Simulation summary

Crystal & Functional & Remark & Result \\
\hline
gas-phase reaction Zr(SMe)4 → Zr(SMe)3 + SMe & PBE0-D3(BJ) & not checked against measurements & bond dissociation enthalpy at 298 K 351.6 kJ/mol; reaction entropy at 298 K and 1 bar 164 J/(mol K) \\
gas-phase reaction AsH2(iBu) → AsH2 + iBu & ωB97M-V//PBE0-D3(BJ) & - & bond dissociation enthalpy at 298 K 253.0 kJ/mol; Gibbs energy of reaction at 298 K and 1 bar 201 kJ/mol; Gibbs energy of reaction at 500 K and 1 bar 165 kJ/mol; Gibbs energy of reaction at 700 K and 1 bar 129 kJ/mol \\